Relaxed structures from a DFT study of these cases:
- B on C's site with added H near the interface of SiO2 on the polar faces of 4H-SiC
- B on C's site near the interface of SiO2 on the polar faces of 4H-SiC

They can include metastable forms and reference structures, such as a clean host or a free molecule. Learned potentials proposed many of the starting structures, and made any amorphous part.

A periodic cell (BC90H8O63Si120, charge +1), relaxed in r2SCAN:
282
Lattice="11.0972 0 0 -0.4268 11.089 0 -0.8096 0.6209 25.9901" pbc="T T T"
C 4.064 4.634 0.488
C 4.933 1.633 0.626
C 3.174 7.622 0.609
C 10.851 0.107 0.743
C 7.963 1.038 0.715
C 1.888 2.38 0.739
C 0.973 5.298 0.71
C 6.163 6.86 0.68
C 8.28 9.021 0.683
C 2.319 10.556 0.734
C 10.015 3.047 0.77
C 7.036 3.889 0.757
C 9.186 6.063 0.799
C 0.183 8.284 0.783
C 5.306 9.812 0.761
Si 2.757 5.851 1.149
Si 3.629 2.899 1.208
Si 7.036 10.317 1.242
Si 6.597 2.175 1.32
Si 5.741 5.129 1.273
Si 7.856 7.319 1.333
Si 4.881 8.081 1.307
Si 1.896 8.815 1.315
Si 4.035 11.04 1.334
Si 1.459 0.656 1.351
Si 0.607 3.575 1.363
Si 8.74 4.314 1.372
Si -0.223 6.583 1.418
Si 9.984 9.495 1.356
Si 9.635 1.361 1.475
C 3.624 2.9 3.139
C 2.753 5.841 3.112
C 1.466 0.663 3.235
C 6.599 2.153 3.21
C 0.622 3.605 3.248
C 8.739 4.354 3.249
C 5.732 5.11 3.181
C 7.878 7.316 3.221
C 4.883 8.066 3.194
C 1.902 8.8 3.207
C 10.002 9.517 3.244
C 7.039 10.307 3.167
C 4.037 11.033 3.216
C 9.604 1.384 3.315
C -0.22 6.568 3.275
Si 6.179 0.432 3.825
Si 3.181 1.182 3.818
Si 5.312 3.385 3.821
Si 2.344 4.124 3.803
Si 7.441 5.592 3.839
Si 4.451 6.339 3.805
Si 1.498 7.069 3.833
Si 6.592 8.57 3.816
Si 3.604 9.297 3.83
Si 0.213 1.891 3.902
Si 8.301 2.631 3.872
Si 10.448 4.84 3.876
Si 9.583 7.801 3.873
Si 0.621 10.023 3.859
Si 8.727 10.748 3.88
C 6.189 0.424 5.709
C 3.174 1.185 5.713
C 5.319 3.379 5.732
C 2.349 4.122 5.723
C 7.447 5.594 5.738
C 4.458 6.34 5.719
C 1.494 7.067 5.737
C 6.591 8.565 5.726
C 3.603 9.286 5.716
C 0.205 1.892 5.784
C 8.304 2.631 5.759
C 10.449 4.844 5.76
C 9.587 7.803 5.763
C 0.624 10.025 5.763
C 8.726 10.751 5.77
Si 4.045 11.02 6.321
Si 1.493 0.661 6.39
Si 9.583 1.392 6.377
Si 6.593 2.136 6.367
Si 3.622 2.885 6.375
Si 0.648 3.621 6.374
Si 8.735 4.359 6.365
Si 5.735 5.11 6.351
Si 2.767 5.841 6.372
Si -0.213 6.572 6.364
Si 7.867 7.326 6.353
Si 4.883 8.069 6.353
Si 1.911 8.792 6.377
Si 10.013 9.527 6.388
Si 7.011 10.279 6.377
C 8.742 4.368 8.247
C 5.729 5.12 8.244
C -0.219 6.573 8.245
C 7.857 7.34 8.238
C 1.476 0.674 8.286
C 9.584 1.396 8.256
C 6.615 2.164 8.258
C 3.614 2.901 8.28
C 0.652 3.623 8.258
C 2.757 5.839 8.277
C 4.874 8.066 8.262
C 1.875 8.765 8.278
C 10.007 9.536 8.281
C 7.008 10.296 8.283
B 4.002 11.066 8.252
Si 7.017 3.876 8.847
Si 9.167 6.112 8.835
Si 7.883 0.93 8.93
Si 1.926 2.393 8.936
Si 10.049 3.108 8.859
Si 4.042 4.616 8.929
Si 1.055 5.34 8.918
Si 6.172 6.828 8.902
Si 3.18 7.557 8.931
Si 0.185 8.279 8.912
Si 8.301 9.041 8.917
Si -0.665 11.26 8.92
Si 4.938 1.694 8.983
Si 5.343 9.744 8.978
Si 2.301 10.463 8.957
C 10.053 3.1 10.721
C 6.988 3.858 10.7
C 9.159 6.126 10.685
C 7.879 0.931 10.839
C 1.914 2.409 10.842
C 4.038 4.616 10.835
C 1.05 5.345 10.829
C 6.163 6.836 10.795
C 3.188 7.57 10.836
C 0.187 8.294 10.802
C 8.293 9.051 10.806
C 2.309 10.512 10.839
C -0.67 11.278 10.809
C 4.894 1.674 10.907
C 5.317 9.778 10.854
Si 8.734 4.362 11.125
Si 1.467 0.682 11.437
Si 5.769 5.097 11.413
Si -0.262 6.563 11.42
Si 7.878 7.305 11.412
Si 10.013 9.55 11.419
Si 9.588 1.436 11.476
Si 6.611 2.18 11.489
Si 3.601 2.912 11.531
Si 0.605 3.625 11.476
Si 2.759 5.847 11.478
Si 4.891 8.058 11.499
Si 1.885 8.797 11.456
Si 7.025 10.293 11.472
Si 4.012 11.013 11.5
C 8.74 4.343 12.848
C 1.475 0.682 13.288
C 5.815 5.085 13.29
C -0.288 6.537 13.319
C 7.899 7.276 13.303
C 1.872 8.794 13.324
C 10.014 9.563 13.285
C 6.626 2.184 13.414
C 0.565 3.63 13.426
C 2.781 5.862 13.381
C 4.916 8.057 13.43
C 7.021 10.286 13.351
C 4.018 10.984 13.417
C 9.586 1.458 13.451
C 3.582 2.927 13.487
Si 7.637 5.442 13.825
Si 8.358 2.887 13.916
Si 10.196 4.798 13.879
Si 1.416 7.072 13.93
Si 9.594 7.821 13.875
Si 0.615 10.05 13.916
Si 6.166 0.434 13.993
Si 3.162 1.152 13.99
Si 0.227 1.881 14.021
Si 5.348 3.419 13.994
Si 4.551 6.3 13.953
Si 6.66 8.532 13.992
Si 8.73 10.785 13.959
Si 2.244 4.2 14.072
Si 3.551 9.219 14.063
C 8.722 4.416 15.175
H 1.25 7.138 15.376
O 9.535 7.955 15.503
O 6.044 0.43 15.604
O 2.958 1.028 15.618
O 5.513 3.633 15.621
O 4.791 6.166 15.578
O 6.988 8.571 15.62
O 0.664 10.222 15.559
O 8.734 10.527 15.587
O 0.435 1.672 15.677
O 1.983 4.487 15.682
O 3.321 8.945 15.674
Si 8.485 9.016 16.163
Si 1.531 0.553 16.254
H 8.702 4.459 16.261
Si 5.182 4.919 16.555
H 10.411 1.782 17.126
Si 2.39 5.134 17.126
O 2.437 6.751 17.114
Si 3.077 8.246 17.14
Si 6.221 0.747 17.169
O 7.451 1.783 17.313
O 3.871 4.568 17.43
O 6.271 5.29 17.681
O 8.753 8.968 17.727
O 4.886 1.455 17.767
O 4.545 8.174 17.797
O 6.083 10.402 17.879
O 1.226 11.513 17.85
O 10.012 1.532 17.971
O 2.091 9.112 18.085
O 1.488 4.576 18.345
Si 8.6 2.158 18.391
O 8.716 3.781 18.515
O 8.948 6.486 18.703
Si 5.577 9.065 18.653
Si 8.388 7.988 18.96
Si 1.474 10.329 18.962
O 6.776 8.064 19.063
Si 4.556 2.216 19.166
O 2.993 2.6 19.289
Si 5.885 5.041 19.281
O 5.491 3.484 19.429
Si 8.705 5.08 19.488
Si 1.879 3.696 19.668
O 0.053 10.018 19.65
O 8.142 1.457 19.778
H 4.833 5.934 19.756
O 4.839 9.553 19.989
O 0.528 2.985 20.212
O 7.236 5.232 20.154
O 2.494 10.671 20.193
O 4.964 1.162 20.313
O 9.043 8.587 20.296
O 9.812 4.872 20.638
Si 4.05 10.763 20.687
Si 10.085 9.7 20.824
O 2.433 4.652 20.884
Si 8.661 1.173 21.277
Si -0.518 3.604 21.299
O 9.249 10.997 21.31
O 9.509 2.486 21.729
O 1.05 6.708 21.744
O -0.228 9.042 22.081
O 7.348 0.93 22.213
Si 1.645 5.258 22.172
O 4.517 10.658 22.236
O 0.405 4.229 22.502
Si 0.193 7.646 22.748
Si 5.622 11.52 23.066
O 9.963 6.804 23.192
O 2.528 5.528 23.505
O 5.226 1.573 23.828
O 1.139 7.917 24.043
O 8.832 4.463 24.088
O 4.099 3.702 24.204
O 2.619 1.583 24.348
O 9.773 2.034 24.305
O 5.088 5.984 24.296
O 3.94 8.177 24.254
O 6.684 8.242 24.259
O 2.394 10.113 24.317
O 8.712 10.372 24.315
O 6.162 10.653 24.308
O 0.001 11.232 24.314
Si 9.592 5.879 24.455
Si 3.681 5.18 24.587
Si 4.072 2.206 24.73
Si 2.445 8.557 24.746
Si 5.328 7.509 24.798
Si 7.321 9.666 24.817
Si 1.501 11.315 24.878
Si 9.635 11.623 24.864
Si 8.802 3.122 25.027
O 7.451 2.138 25.311
O -0.093 5.662 25.274
O 8.553 6.766 25.344
H 0.995 3.014 25.633
H 6.261 4.505 25.652
H -0.652 8.855 25.677
H 4.464 10.442 25.658

A periodic cell (BC90H8O63Si120, charge +1), relaxed in HSE06:
282
Lattice="11.0972 0 0 -0.4268 11.089 0 -0.8096 0.6209 25.9901" pbc="T T T"
C 4.062 4.633 0.501
C 4.936 1.633 0.643
C 3.169 7.621 0.624
C 7.966 1.044 0.729
C 0.971 5.297 0.725
C 6.159 6.859 0.698
C 8.277 9.025 0.699
C 10.851 0.109 0.767
C 1.889 2.379 0.76
C 10.016 3.048 0.796
C 7.036 3.891 0.775
C 9.187 6.064 0.808
C 0.181 8.285 0.803
C 5.308 9.813 0.775
C 2.319 10.557 0.755
Si 3.631 2.898 1.222
Si 2.754 5.849 1.164
Si 6.599 2.176 1.338
Si 5.738 5.128 1.286
Si 7.856 7.318 1.344
Si 4.879 8.081 1.319
Si 1.894 8.814 1.331
Si 7.038 10.322 1.257
Si 4.036 11.04 1.347
Si 1.459 0.657 1.371
Si 0.609 3.575 1.385
Si 8.74 4.317 1.389
Si -0.224 6.581 1.436
Si 9.982 9.496 1.373
Si 9.635 1.361 1.497
C 2.752 5.84 3.123
C 6.599 2.156 3.225
C 3.625 2.901 3.151
C 5.73 5.11 3.193
C 7.877 7.317 3.232
C 4.882 8.066 3.204
C 1.901 8.799 3.22
C 7.04 10.308 3.178
C 4.038 11.033 3.229
C 1.467 0.663 3.252
C 9.604 1.385 3.335
C 0.623 3.605 3.266
C 8.738 4.356 3.265
C -0.22 6.568 3.292
C 10 9.517 3.259
Si 6.183 0.432 3.827
Si 3.183 1.182 3.822
Si 5.313 3.386 3.83
Si 2.345 4.123 3.813
Si 7.439 5.593 3.847
Si 4.449 6.338 3.812
Si 1.498 7.068 3.842
Si 6.592 8.571 3.818
Si 3.603 9.295 3.832
Si 0.214 1.891 3.915
Si 8.301 2.632 3.882
Si 10.449 4.84 3.887
Si 9.582 7.8 3.882
Si 0.62 10.021 3.868
Si 8.727 10.747 3.89
C 6.19 0.426 5.71
C 3.173 1.186 5.72
C 5.318 3.38 5.739
C 2.35 4.121 5.732
C 7.445 5.595 5.745
C 4.455 6.341 5.725
C 1.494 7.067 5.744
C 6.588 8.566 5.729
C 3.6 9.285 5.717
C 0.206 1.89 5.795
C 8.303 2.632 5.768
C 10.449 4.843 5.769
C 9.585 7.803 5.77
C 0.623 10.024 5.771
C 8.724 10.751 5.778
Si 4.88 8.07 6.341
Si 4.05 11.016 6.287
Si 1.492 0.659 6.39
Si 9.582 1.393 6.377
Si 6.591 2.14 6.367
Si 3.623 2.887 6.375
Si 0.648 3.622 6.376
Si 8.733 4.361 6.366
Si 5.732 5.112 6.35
Si 2.764 5.84 6.374
Si -0.215 6.572 6.364
Si 7.863 7.327 6.351
Si 1.906 8.792 6.377
Si 10.01 9.528 6.389
Si 7.008 10.281 6.368
C 8.742 4.369 8.248
C 5.724 5.124 8.242
C -0.221 6.57 8.244
C 7.851 7.343 8.235
B 3.94 11.126 8.22
C 1.489 0.669 8.287
C 9.586 1.393 8.255
C 6.619 2.168 8.259
C 3.616 2.891 8.281
C 0.655 3.619 8.259
C 2.756 5.834 8.278
C 4.857 8.081 8.256
C 1.868 8.757 8.279
C 10.001 9.537 8.281
C 6.986 10.309 8.278
Si 7.016 3.884 8.841
Si 9.163 6.114 8.827
Si 7.886 0.942 8.931
Si 1.925 2.392 8.938
Si 10.049 3.109 8.853
Si 4.04 4.616 8.928
Si 1.05 5.338 8.915
Si 6.17 6.828 8.899
Si 3.167 7.551 8.931
Si 0.175 8.274 8.909
Si 8.298 9.04 8.913
Si -0.667 11.26 8.918
Si 4.956 1.716 9.002
Si 5.38 9.702 8.995
Si 2.282 10.438 8.976
C 10.053 3.098 10.712
C 6.984 3.858 10.69
C 9.155 6.128 10.674
C 7.878 0.935 10.835
C 1.913 2.407 10.839
C 4.036 4.614 10.83
C 1.047 5.343 10.823
C 6.157 6.839 10.787
C 3.182 7.568 10.831
C 0.183 8.292 10.796
C 8.286 9.054 10.798
C 5.307 9.783 10.843
C 2.305 10.508 10.843
C -0.672 11.277 10.803
C 4.894 1.675 10.91
Si 8.734 4.36 11.102
Si 1.463 0.68 11.43
Si 5.768 5.096 11.401
Si -0.265 6.559 11.408
Si 7.876 7.303 11.398
Si 10.011 9.547 11.406
Si 9.589 1.436 11.469
Si 6.614 2.183 11.486
Si 3.598 2.913 11.528
Si 0.603 3.622 11.468
Si 2.755 5.841 11.469
Si 4.882 8.05 11.491
Si 1.88 8.789 11.453
Si 7.028 10.299 11.462
Si 4.005 11.017 11.499
C 8.738 4.34 12.824
C 1.47 0.681 13.278
C 5.815 5.086 13.274
C -0.291 6.533 13.303
C 7.895 7.273 13.284
C 1.867 8.79 13.316
C 10.01 9.561 13.269
C 7.014 10.286 13.336
C 9.582 1.457 13.438
C 6.626 2.186 13.404
C 0.561 3.628 13.415
C 2.779 5.86 13.367
C 4.912 8.058 13.414
C 4.015 10.983 13.41
C 3.579 2.928 13.479
Si 7.637 5.439 13.8
Si 8.358 2.888 13.893
Si 10.191 4.795 13.854
Si 4.55 6.298 13.936
Si 1.412 7.066 13.915
Si 9.591 7.816 13.853
Si 0.61 10.049 13.901
Si 8.727 10.779 13.942
Si 6.165 0.436 13.984
Si 3.155 1.151 13.979
Si 0.223 1.878 14.009
Si 5.347 3.422 13.98
Si 6.66 8.529 13.969
Si 2.24 4.2 14.059
Si 3.546 9.216 14.053
C 8.721 4.415 15.142
H 1.246 7.127 15.361
O 9.533 7.946 15.478
O 0.657 10.22 15.539
O 6.052 0.441 15.593
O 2.947 1.023 15.602
O 5.514 3.642 15.602
O 4.793 6.167 15.557
O 6.989 8.563 15.592
O 8.729 10.512 15.565
O 0.428 1.666 15.662
O 1.976 4.493 15.666
O 3.318 8.939 15.661
Si 8.482 9.003 16.138
Si 1.521 0.547 16.236
H 8.704 4.457 16.226
Si 5.178 4.922 16.536
H 10.402 1.796 17.109
Si 2.386 5.14 17.107
O 2.433 6.754 17.091
Si 3.068 8.248 17.129
Si 6.215 0.749 17.16
O 7.449 1.772 17.322
O 3.866 4.574 17.403
O 6.258 5.288 17.668
O 8.744 8.944 17.7
O 4.884 1.464 17.752
O 4.527 8.188 17.8
O 1.217 11.497 17.831
O 6.062 10.403 17.868
O 10.012 1.552 17.956
O 2.072 9.103 18.069
O 1.494 4.59 18.333
Si 8.6 2.161 18.39
O 8.702 3.783 18.505
O 8.937 6.48 18.711
Si 5.568 9.07 18.651
Si 8.38 7.985 18.946
Si 1.468 10.321 18.95
Si 4.544 2.22 19.15
O 6.77 8.072 19.05
O 2.984 2.609 19.271
Si 5.87 5.041 19.266
O 5.473 3.488 19.416
Si 8.688 5.073 19.488
Si 1.878 3.709 19.655
H 4.82 5.937 19.74
O 0.057 10.018 19.657
O 8.164 1.464 19.781
O 4.848 9.559 19.993
O 7.217 5.228 20.142
O 0.527 3.003 20.193
O 2.5 10.661 20.17
O 4.948 1.165 20.293
O 9.04 8.592 20.271
O 9.785 4.85 20.642
Si 4.048 10.768 20.678
Si 10.083 9.69 20.82
O 2.434 4.658 20.874
Si 8.67 1.167 21.279
Si -0.516 3.597 21.292
O 9.242 10.979 21.31
O 9.537 2.462 21.735
O 1.054 6.699 21.757
O -0.241 9.017 22.074
O 7.349 0.936 22.206
Si 1.652 5.248 22.171
O 4.516 10.68 22.226
O 0.412 4.22 22.487
Si 0.195 7.635 22.757
Si 5.626 11.528 23.063
O 9.974 6.791 23.218
O 2.534 5.503 23.505
O 5.231 1.571 23.84
O 1.146 7.918 24.044
O 8.833 4.462 24.123
O 4.114 3.7 24.228
O 9.765 2.033 24.332
O 5.08 5.991 24.314
O 3.937 8.181 24.276
O 6.68 8.245 24.288
O 2.385 10.114 24.339
O 8.713 10.376 24.346
O 6.168 10.652 24.297
O 0 11.246 24.34
O 2.628 1.581 24.37
Si 9.594 5.877 24.483
Si 3.681 5.176 24.6
Si 4.08 2.204 24.746
Si 5.322 7.513 24.818
Si 2.441 8.56 24.762
Si 7.317 9.671 24.832
Si 1.501 11.32 24.901
Si 9.633 11.627 24.892
Si 8.802 3.121 25.058
O 7.453 2.142 25.347
O -0.098 5.663 25.307
O 8.558 6.763 25.368
H 0.994 3.01 25.656
H 6.26 4.507 25.671
H -0.655 8.857 25.699
H 4.469 10.444 25.673

A periodic cell (BC90H8O63Si120, charge +1, net moment 2 μB), relaxed in HSE06:
282
Lattice="11.0972 0 0 -0.4268 11.089 0 -0.8096 0.6209 25.9901" pbc="T T T"
C 4.057 4.634 0.501
C 4.929 1.633 0.643
C 3.164 7.621 0.624
C 7.96 1.044 0.73
C 0.965 5.298 0.725
C 6.154 6.859 0.698
C 8.27 9.026 0.7
C 10.844 0.11 0.766
C 1.882 2.38 0.759
C 10.01 3.049 0.797
C 7.03 3.89 0.778
C 9.181 6.064 0.808
C 0.175 8.285 0.801
C 5.301 9.814 0.775
C 2.312 10.558 0.754
Si 3.624 2.899 1.222
Si 2.748 5.85 1.165
Si 6.592 2.176 1.341
Si 5.733 5.128 1.287
Si 7.85 7.318 1.345
Si 4.874 8.081 1.318
Si 1.887 8.815 1.33
Si 7.032 10.323 1.258
Si 4.029 11.041 1.347
Si 1.452 0.659 1.37
Si 0.603 3.577 1.386
Si 8.734 4.317 1.391
Si -0.23 6.582 1.436
Si 9.976 9.496 1.372
Si 9.628 1.362 1.498
C 2.747 5.841 3.124
C 1.458 0.665 3.25
C 6.591 2.153 3.228
C 3.617 2.902 3.151
C 5.725 5.109 3.194
C 7.872 7.316 3.233
C 4.878 8.065 3.203
C 1.895 8.8 3.218
C 7.034 10.307 3.18
C 4.03 11.033 3.229
C 9.596 1.386 3.336
C 0.616 3.607 3.267
C 8.732 4.355 3.267
C -0.226 6.569 3.292
C 9.995 9.518 3.258
Si 6.174 0.428 3.829
Si 3.173 1.184 3.821
Si 5.305 3.385 3.831
Si 2.339 4.124 3.814
Si 7.434 5.593 3.848
Si 4.445 6.338 3.813
Si 1.493 7.069 3.841
Si 6.588 8.57 3.821
Si 3.599 9.293 3.827
Si 0.205 1.893 3.914
Si 8.293 2.631 3.885
Si 10.442 4.841 3.889
Si 9.578 7.801 3.882
Si 0.614 10.024 3.865
Si 8.721 10.747 3.891
C 6.181 0.418 5.719
C 3.165 1.185 5.716
C 5.31 3.378 5.741
C 2.344 4.124 5.734
C 7.439 5.595 5.746
C 4.453 6.342 5.726
C 1.49 7.071 5.744
C 6.587 8.565 5.73
C 3.598 9.278 5.711
C 0.196 1.896 5.794
C 8.29 2.63 5.772
C 10.441 4.846 5.771
C 9.582 7.805 5.769
C 0.619 10.028 5.768
C 8.72 10.752 5.778
Si 4.021 11.013 6.276
Si 1.48 0.667 6.382
Si 9.573 1.394 6.378
Si 6.577 2.133 6.366
Si 3.613 2.887 6.373
Si 0.64 3.627 6.376
Si 8.725 4.359 6.367
Si 5.728 5.11 6.352
Si 2.762 5.844 6.375
Si -0.218 6.576 6.363
Si 7.862 7.326 6.354
Si 4.883 8.069 6.351
Si 1.906 8.797 6.367
Si 10.008 9.529 6.388
Si 7.009 10.276 6.38
C 8.733 4.36 8.249
C 5.724 5.112 8.243
C -0.211 6.583 8.244
C 7.862 7.336 8.237
B 4.056 11.037 8.22
C 1.473 0.685 8.285
C 9.575 1.397 8.257
C 6.585 2.127 8.262
C 3.607 2.89 8.286
C 0.645 3.632 8.259
C 2.757 5.846 8.279
C 4.883 8.063 8.262
C 1.909 8.793 8.272
C 10.016 9.539 8.28
C 7.027 10.287 8.285
Si 7.002 3.87 8.843
Si 9.166 6.115 8.826
Si 7.881 0.923 8.932
Si 1.906 2.412 8.937
Si 10.042 3.11 8.853
Si 4.035 4.624 8.928
Si 1.053 5.348 8.914
Si 6.177 6.825 8.897
Si 3.191 7.564 8.929
Si 0.188 8.293 8.906
Si 8.311 9.037 8.912
Si -0.68 11.268 8.915
Si 4.905 1.74 9.028
Si 5.383 9.727 8.99
Si 2.233 10.503 8.966
C 10.056 3.097 10.712
C 6.987 3.851 10.691
C 9.165 6.125 10.673
C 7.881 0.927 10.838
C 1.911 2.416 10.839
C 4.04 4.614 10.83
C 1.054 5.346 10.822
C 6.169 6.832 10.789
C 3.198 7.572 10.829
C 0.198 8.298 10.791
C 8.301 9.048 10.801
C 2.321 10.526 10.824
C -0.666 11.28 10.802
C 4.888 1.675 10.914
C 5.327 9.775 10.86
Si 8.738 4.359 11.101
Si 1.466 0.692 11.428
Si 5.774 5.094 11.402
Si -0.256 6.562 11.404
Si 7.887 7.3 11.398
Si 1.898 8.79 11.439
Si 10.02 9.547 11.406
Si 9.591 1.434 11.469
Si 6.622 2.175 11.485
Si 3.594 2.917 11.534
Si 0.603 3.629 11.468
Si 2.763 5.846 11.467
Si 4.903 8.051 11.493
Si 7.037 10.286 11.468
Si 4.028 11.003 11.501
C 8.741 4.34 12.822
C 1.479 0.683 13.274
C 5.821 5.083 13.276
C -0.283 6.535 13.299
C 7.904 7.271 13.287
C 1.88 8.798 13.303
C 10.021 9.562 13.268
C 7.027 10.284 13.344
C 9.588 1.456 13.439
C 6.629 2.182 13.403
C 0.565 3.631 13.414
C 2.786 5.862 13.365
C 4.922 8.054 13.42
C 4.022 10.982 13.41
C 3.582 2.929 13.481
Si 7.642 5.439 13.801
Si 8.363 2.887 13.892
Si 10.196 4.797 13.852
Si 4.557 6.297 13.938
Si 1.421 7.072 13.906
Si 9.599 7.817 13.853
Si 0.62 10.05 13.895
Si 8.736 10.778 13.946
Si 6.174 0.432 13.985
Si 3.163 1.151 13.978
Si 0.228 1.88 14.007
Si 5.353 3.42 13.98
Si 6.67 8.527 13.974
Si 2.243 4.203 14.059
Si 3.557 9.214 14.052
C 8.726 4.414 15.14
H 1.255 7.143 15.352
O 9.545 7.946 15.479
O 0.667 10.22 15.534
O 6.055 0.441 15.594
O 2.954 1.023 15.601
O 5.518 3.637 15.603
O 4.796 6.162 15.559
O 7.001 8.56 15.597
O 8.745 10.511 15.569
O 0.436 1.665 15.659
O 1.976 4.495 15.665
O 3.321 8.938 15.659
Si 8.495 9.002 16.14
Si 1.528 0.545 16.234
H 8.711 4.456 16.225
Si 5.18 4.917 16.537
H 10.404 1.795 17.104
Si 2.388 5.139 17.107
O 2.435 6.753 17.089
Si 3.07 8.247 17.126
Si 6.217 0.75 17.161
O 7.452 1.772 17.321
O 3.867 4.57 17.403
O 6.26 5.282 17.669
O 8.754 8.942 17.703
O 4.886 1.467 17.751
O 4.529 8.189 17.799
O 1.219 11.494 17.829
O 6.062 10.404 17.869
O 10.015 1.553 17.952
O 2.072 9.101 18.067
O 1.495 4.589 18.332
Si 8.603 2.16 18.389
O 8.704 3.782 18.506
Si 5.57 9.07 18.649
O 8.939 6.479 18.711
Si 8.383 7.983 18.947
Si 1.469 10.319 18.949
O 6.773 8.072 19.046
Si 4.545 2.219 19.151
O 2.984 2.607 19.273
Si 5.871 5.039 19.268
O 5.473 3.487 19.422
Si 8.69 5.072 19.489
Si 1.879 3.708 19.655
H 4.822 5.937 19.739
O 0.057 10.017 19.656
O 8.168 1.46 19.779
O 4.851 9.556 19.994
O 7.218 5.226 20.143
O 0.527 3.002 20.192
O 2.501 10.657 20.168
O 4.949 1.162 20.291
O 9.04 8.591 20.273
O 9.786 4.849 20.643
Si 4.049 10.764 20.677
Si 10.084 9.689 20.82
O 2.432 4.657 20.874
Si 8.67 1.164 21.279
Si -0.516 3.595 21.292
O 9.242 10.978 21.313
O 9.537 2.46 21.735
O 1.05 6.697 21.757
O -0.24 9.016 22.074
O 7.347 0.935 22.204
Si 1.65 5.247 22.171
O 4.515 10.678 22.226
O 0.412 4.217 22.487
Si 0.192 7.633 22.758
Si 5.623 11.528 23.062
O 9.97 6.791 23.218
O 2.531 5.503 23.505
O 5.226 1.572 23.837
O 1.142 7.915 24.045
O 8.827 4.462 24.123
O 4.111 3.7 24.229
O 9.756 2.033 24.331
O 5.076 5.991 24.315
O 3.933 8.182 24.277
O 6.675 8.246 24.288
O 2.378 10.114 24.338
O 8.709 10.375 24.346
O 6.164 10.654 24.298
O -0.006 11.249 24.34
O 2.624 1.581 24.369
Si 9.588 5.877 24.483
Si 3.677 5.176 24.601
Si 4.076 2.204 24.745
Si 5.317 7.513 24.819
Si 2.436 8.56 24.762
Si 7.312 9.672 24.833
Si 1.495 11.321 24.9
Si 9.627 11.628 24.891
Si 8.795 3.122 25.059
O 7.446 2.143 25.348
O -0.103 5.663 25.307
O 8.552 6.762 25.369
H 0.987 3.014 25.655
H 6.254 4.505 25.673
H -0.662 8.856 25.698
H 4.463 10.445 25.673
